Computed values

Formula  Symmetry  Functional  Result
tetragonal BaAl₂SnO₆  P4/mmm, No. 123  DFT (PBEsol)  mean atomic volume 10.7 Å³ per atom
monoclinic Pt₂Co₂SiTi₃  Pm, No. 6  DFT (PBEsol)  formation enthalpy -0.67 eV atom⁻¹